Computed values

r2SCAN ΔSCF gives a Ga atom (neighbours O at 1.83, 1.88 and 1.91 Å; H at 1.52 Å; nearest metal Ga at 3.09 Å; 1.52 Å from the defect) at interstitial H (charge -1; as H on metal; nearest metals Ga at 1.5 Å, Ga at 2.8 Å, Ga at 3.0 Å, Ga at 3.3 Å and In at 3.4 Å) in amorphous In-Ga oxide (In:Ga = 1:2) (remark: not checked against measurements; a learned potential made the glass; usually not the lowest form at this charge; without the cell's charged background, about 0.2 eV higher per unit of positive charge) a core-level Ga 2p binding-energy shift (relative to its element's mean in the defect-free film) of -0.40 eV.